Q: What does r²SCAN+rVV10 with HSE06 band edges give for a vacancy on the S sublattice (VS) in monoclinic BaGeSiS4 (P21/m) (4f position, fractional coordinates 0.29, 0.5, 0.59) (remark: further charges may be stable)?
A: The luminescence band width at 300 K for capture of a hole by the defect with charge -1 is 0.54 eV.

Q: What does r²SCAN+rVV10 give for the (100) surface of monoclinic P2S7 (P21/c) (S-terminated, with S, P, S, S and S beneath, from the bulk band edges)?
A: The CBM depth below vacuum is 4.27 eV.